Compound  Symmetry  Case  Method  Vacuum work function [eV]
orthorhombic Sc<sub>2</sub>SbSe  Pmmn, #59  (101) slab  DFT (r2SCAN)  4.22
cubic intermetallic MgFeIr<sub>2</sub>  Fm-3m, #225  (210) slab  DFT (r2SCAN)  4.19
tetragonal intermetallic Nb<sub>2</sub>Mn  I4/mmm, #139  (112) slab, treated as non-magnetic  DFT (r2SCAN)  3.44
tetragonal potassium thallium cobalt sulfide (KTl<sub>3</sub>Co<sub>8</sub>S<sub>8</sub>)  P4/mmm, #123  (001) slab  DFT (r2SCAN)  3.33
Fe3Al4Si  C2/c  (101) surface  DFT (r2SCAN)  4.42
orthorhombic calcium gold ruthenium oxide (Ca<sub>2</sub>AuRuO<sub>6</sub>)  Imma, #74  (110) slab  DFT (r2SCAN)  4.91
CoPd5Sb3  Amm2  (010) surface, no spin  DFT (r2SCAN)  4.70
hexagonal intermetallic Ti<sub>2</sub>Fe<sub>3</sub>Al  P6<sub>3</sub>/mmc, #194  (10-12) slab  DFT (r2SCAN)  3.80
tetragonal intermetallic NiPd<sub>2</sub>Zn  I4/mmm, #139  (103) slab  DFT (r2SCAN)  4.35
CdO  Pm-3m  (310) surface  DFT (r2SCAN)  4.92
trigonal intermetallic Fe<sub>2</sub>Pd<sub>3</sub>CuAl<sub>6</sub>  P-3m1, #164  (0001) slab  DFT (r2SCAN)  4.43
orthorhombic LiTa<sub>3</sub>Ir<sub>3</sub>AlSn<sub>2</sub>  Imm2, #44  (010) slab  DFT (r2SCAN)  4.46
triclinic calcium platinum rhodium fluoride (Ca<sub>6</sub>Pt<sub>5</sub>RhF<sub>24</sub>)  P-1, #2  (20-1) slab  DFT (r2SCAN)  5.18
cubic intermetallic TiVZn<sub>6</sub>  Fm-3m, #225  (110) slab  DFT (r2SCAN)  4.16
Ba3Sn4Ge2  P-3m1  (01-12) surface  DFT (r2SCAN)  3.35
PbSn2  C2/m  (001) surface  DFT (r2SCAN)  4.09
hexagonal titanium nickel silicide (TiNiSi)  P-62m, #189  (20-21) slab  DFT (r2SCAN)  4.39
tetragonal intermetallic MnRhAl<sub>2</sub>  I4/mmm, #139  (213) slab  DFT (PBEsol)  4.39
orthorhombic manganese carbide (Mn<sub>2</sub>C)  Pbcn, #60  (221) slab  DFT (r2SCAN)  3.65
cubic intermetallic FeRu  Pm-3m, #221  (310) slab  DFT (r2SCAN)  4.21
orthorhombic CoTe<sub>2</sub>  Pnnm, #58  (101) slab  r²SCAN+D4  4.66
ScCoPdIn  P4/nmm  (113) surface  DFT (r2SCAN)  3.98
orthorhombic molybdenum oxide (Mo<sub>2</sub>O<sub>3</sub>)  Pbcn, #60  (310) slab  DFT (r2SCAN)  3.87
orthorhombic vanadium nickel boride (VNiB)  Pnma, #62  (001) slab, treated as non-magnetic  DFT (r2SCAN)  4.01